Computed values

r2SCAN predicts that FeMoO4 (space group P2/c, monoclinic) has a site magnetic moment (max.) of 3.69 Bohr magnetons, a spontaneous magnetization of 0.65 T, an absolute DOS spin polarization at EF of 100 % and an energy advantage of parallel spin alignment over the best alternative arrangement of 74 meV per magnetic atom.
r²SCAN+U gives CsAgMnO3 (space group Pbcm, orthorhombic) a site magnetic moment (max.) of 2.60 Bohr magnetons, a spontaneous magnetization of 0.00 T and an energy advantage of parallel spin alignment over the best alternative arrangement of -58 meV per magnetic atom.
r2SCAN gives CrPSe3 (space group C2/m, monoclinic) a site magnetic moment (max.) of 3.53 Bohr magnetons, a spontaneous magnetization of 0.00 T, an absolute DOS spin polarization at EF of 0.0 % and an energy advantage of parallel spin alignment over the best alternative arrangement of -20 meV per magnetic atom.
r2SCAN gives Cu5Fe3Se6Cl2 (space group I-43m, cubic) a site magnetic moment (max.) of 3.41 Bohr magnetons, a spontaneous magnetization of 0.00 T and an energy advantage of parallel spin alignment over the best alternative arrangement of -364 meV per magnetic atom.
r2SCAN predicts that CaEu2O3 (space group C2/c, monoclinic) has a site magnetic moment (max.) of 6.63 Bohr magnetons, a spontaneous magnetization of 1.77 T, an absolute DOS spin polarization at EF of 90 % and an energy advantage of parallel spin alignment over the best alternative arrangement of 19 meV per magnetic atom.
PBE predicts that Mn3RuN (space group P-4m2, tetragonal) has a site magnetic moment (max.) of 2.09 Bohr magnetons, a spontaneous magnetization of 0.00 T, an absolute DOS spin polarization at EF of 0.0 % and an energy advantage of parallel spin alignment over the best alternative arrangement of -173 meV per magnetic atom.
r2SCAN gives Co2Pt4Ga (space group C2/m) a site magnetic moment (max.) of 2.11 Bohr magnetons, a spontaneous magnetization of 0.56 T, an absolute DOS spin polarization at EF of 33 % and an energy advantage of parallel spin alignment over the best alternative arrangement of 52 meV per magnetic atom.
r2SCAN gives Mg2SiN3 (space group Cmc21, orthorhombic) a site magnetic moment (max.) of 0.29 Bohr magnetons, a spontaneous magnetization of 0.17 T, an absolute DOS spin polarization at EF of 98 % and an energy advantage of parallel spin alignment over the best alternative arrangement of 16 meV per magnetic atom.
HSE06 predicts that Mn(PF6)I (space group Imma, orthorhombic) has a site magnetic moment (max.) of 4.40 Bohr magnetons, a spontaneous magnetization of 0.00 T and an energy advantage of parallel spin alignment over the best alternative arrangement of -7 meV per magnetic atom.
r2SCAN gives Tl2Fe2Mo2O13 (space group P312, trigonal) a site magnetic moment (max.) of 3.61 Bohr magnetons, a spontaneous magnetization of 0.00 T and an energy advantage of parallel spin alignment over the best alternative arrangement of -64 meV per magnetic atom.
r2SCAN gives Cs2Cr3S4 (space group Cm) a site magnetic moment (max.) of 3.19 Bohr magnetons, a spontaneous magnetization of 0.00 T and an energy advantage of parallel spin alignment over the best alternative arrangement of -175 meV per magnetic atom.
PBE predicts that TiCl3 (space group P63/m) has a site magnetic moment (max.) of 0.54 Bohr magnetons, a spontaneous magnetization of 0.00 T and an energy advantage of parallel spin alignment over the best alternative arrangement of -7 meV per magnetic atom.
r2SCAN gives La3Si2 (space group P4/mbm, tetragonal) a site magnetic moment (max.) of 0.12 Bohr magnetons, a spontaneous magnetization of 0.06 T, an absolute DOS spin polarization at EF of 33 % and an energy advantage of parallel spin alignment over the best alternative arrangement of 4 meV per magnetic atom.
r²SCAN+U+rVV10 predicts that MoCl4 (space group P-1, triclinic) has a site magnetic moment (max.) of 1.43 Bohr magnetons, a spontaneous magnetization of 0.00 T and an energy advantage of parallel spin alignment over the best alternative arrangement of -3 meV per magnetic atom.
r2SCAN gives LiCrF3 (space group Cmmm, orthorhombic) a site magnetic moment (max.) of 3.54 Bohr magnetons and a spontaneous magnetization of 0.00 T.
r2SCAN gives Gd2Pd3Pt3 (space group Im-3m, cubic) (remark: the magnetic order is undecided) a site magnetic moment (max.) of 7.01 Bohr magnetons, a spontaneous magnetization of 0.00 T, an absolute DOS spin polarization at EF of 0.0 % and an energy advantage of parallel spin alignment over the best alternative arrangement of -1 meV per magnetic atom.